First-principles data

r2SCAN+rVV10 predicts that an interstitial As atom in stibnite Sb2S3 in Pnma has a closest arsenic–sulfur distance, charge state +5 of 2.17 angstrom, a closest arsenic–sulfur distance, charge state +3 of 2.19 angstrom, a closest arsenic–sulfur distance, charge state +1 of 2.23 angstrom, a closest arsenic–sulfur distance, charge state -1 of 2.18 angstrom and a closest arsenic–sulfur distance, charge state -3 of 2.25 angstrom.